atomic oxygen on the Co(0001) surface following a 3 L O2 exposure at 350 K
functional: kinetic Monte Carlo on BEEF-vdW (Quantum ESPRESSO)
θ_O: 0.32 ML

atomic oxygen on the Ru(0001) surface following a 1.5 L O2 exposure at 200 K
functional: kinetic Monte Carlo on the mean of r2SCAN and BEEF-vdW
θ_O: 0.37 ML

oxygen adsorbed on +2%-strained Pt(111) after dosing 300 L O2 at 600 K
functional: kinetic Monte Carlo on PET-MAD (a learned potential)
θ_O: 0.58 ML

oxygen left on a one-atom-thick platinum overlayer on the (0001) face of ruthenium by an exposure of 3 L to O2 at 400 K
functional: kinetic Monte Carlo on PET-MAD (a learned potential)
θ_O: 0.40 ML

atomic oxygen on the Nb(110) surface following a 2 L O2 exposure at 600 K
functional: kinetic Monte Carlo on r2SCAN (our DFT code)
θ_O: 0.076 ML